Computed values

| formula | space group | system | theory | remark | result |
|---|---|---|---|---|---|
| LaIrSn3 | I4mm | (100) surface, 11.9 Å film | HSE12s | - | density of states N(E) averaged over approximately EF ± 0.2 eV 0.314 states/eV per atom |
| orthorhombic Fe6PdNi5 | Cmmm | (010) slab, 5.3 Å film | DFT-HSE06 | - | density of states N(E) averaged over approximately EF ± 0.2 eV 0.235 states/eV per atom; spin polarization around the Fermi energy 7.52 %; largest local spin magnetic moment μ_spin 3.406 Bohr magnetons |
| tetragonal CaY4Rh5 | P4/mmm | (110) slab, 7.2 Å film | DFT-r2SCAN | - | density of states N(E) averaged over approximately EF ± 0.2 eV 0.670 states/eV per atom |
| monoclinic Mn2Ag2AlS6 | C2/m | (010) slab, 10.1 Å film | DFT (LDA) | - | density of states N(E) averaged over approximately EF ± 0.2 eV 0.419 states/eV per atom; spin polarization around the Fermi energy -17.65 %; largest local spin magnetic moment μ_spin 3.545 Bohr magnetons |
| Ti2W2CN | I-4m2 | (100) surface, 6.3 Å film | DFT-PBEsol | doubtful: this method may have relaxed the cell to another structure than the given one | density of states N(E) averaged over approximately EF ± 0.2 eV 0.816 states/eV per atom |
| WCr | Imma | (001) surface, 17.0 Å film | r2SCAN+rVV10 | - | density of states N(E) averaged over approximately EF ± 0.2 eV 0.626 states/eV per atom |
| CrPd4 | - | thin (001)-oriented layer, about 8 Å thick | TM | not the ground state | density of states N(E) averaged over approximately EF ± 0.2 eV 1.109 states/eV per atom; spin polarization around the Fermi energy 53.66 %; largest local spin magnetic moment μ_spin 3.432 Bohr magnetons |
| Zr6C3N2 | C2/m | (110) surface, 14.1 Å film | DFT (LDA) | - | density of states N(E) averaged over approximately EF ± 0.2 eV 0.444 states/eV per atom |
| orthorhombic Y3RhPd2In2Sn | Amm2 | - | DFT-HSE06 | - | density of states N(E) averaged over approximately EF ± 0.2 eV 0.533 states/eV per atom |
| LaPdGaAl2 | Imm2 | (010) surface, 8.7 Å film | DFT-HSE06 | - | density of states N(E) averaged over approximately EF ± 0.2 eV 0.553 states/eV per atom |
| tetragonal BaScSi | P4/nmm | - | DFT-PBEsol | - | density of states N(E) averaged over approximately EF ± 0.2 eV 0.994 states/eV per atom |
| tetragonal Sr5CaZn4 | P4/mmm | (101) slab, 11.3 Å film | DFT-PBEsol | - | density of states N(E) averaged over approximately EF ± 0.2 eV 0.895 states/eV per atom |
| cubic Zr3Al2O | P4132 | (001) slab, 7.3 Å film | DFT-PBEsol | - | density of states N(E) averaged over approximately EF ± 0.2 eV 0.695 states/eV per atom |
| MoPt2Si2Ge | - | thin (010)-oriented layer, about 9 Å thick (on the ordered crystal's own axes), with Sn for the outermost Si | DFT-r2SCAN | - | density of states N(E) averaged over approximately EF ± 0.2 eV 0.767 states/eV per atom |
| tetragonal Pt5PdZn4 | P4/mmm | (110) slab, 7.9 Å film | DFT-PBEsol | - | density of states N(E) averaged over approximately EF ± 0.2 eV 0.539 states/eV per atom |
| tetragonal MnIr4 | I4/m | (110) slab, 12.7 Å film | HISS | not the ground state | density of states N(E) averaged over approximately EF ± 0.2 eV 0.423 states/eV per atom; spin polarization around the Fermi energy 15.12 %; largest local spin magnetic moment μ_spin 4.225 Bohr magnetons |
| CoNiInSb | P21 | - | vdW-DF2 | - | density of states N(E) averaged over approximately EF ± 0.2 eV 0.603 states/eV per atom |
| monoclinic VSnS2Se2 | P2/m | - | vdW-DF-C09 | - | density of states N(E) averaged over approximately EF ± 0.2 eV 0.568 states/eV per atom; spin polarization around the Fermi energy 41.62 %; largest local spin magnetic moment μ_spin 0.781 Bohr magnetons |
| cubic VWCr2 | Fm-3m | (110) slab, 6.2 Å film | DFT-PBEsol | - | density of states N(E) averaged over approximately EF ± 0.2 eV 1.293 states/eV per atom |
| Ba4Ag2N | - | thin (010)-oriented layer, about 12 Å thick (on the ordered crystal's own axes), with Ca for the outermost Ba | DFT-HSE06 | - | density of states N(E) averaged over approximately EF ± 0.2 eV 0.672 states/eV per atom |
| tetragonal Ca3Mg2Ag | P4/mmm | (110) slab, 7.9 Å film | DFT (LDA) | - | density of states N(E) averaged over approximately EF ± 0.2 eV 0.704 states/eV per atom |
| tetragonal Sc2FeAg | P4/mmm | (110) slab, 4.4 Å film | DFT-PBEsol | doubtful | density of states N(E) averaged over approximately EF ± 0.2 eV 1.562 states/eV per atom |
| Rb2NbCl6 | Fm-3m | - | DFT-r2SCAN | - | density of states N(E) averaged over approximately EF ± 0.2 eV 1.185 states/eV per atom |
| rhombohedral ScCrAs2 | R-3m | (11-20) slab, 7.5 Å film | mBEEF | - | density of states N(E) averaged over approximately EF ± 0.2 eV 0.402 states/eV per atom; spin polarization around the Fermi energy 38.29 %; largest local spin magnetic moment μ_spin 3.555 Bohr magnetons |